HSE predicts that Zn3Se2S (Cc, monoclinic) has a magnetic moment per atom of 0.00 μ_B/atom.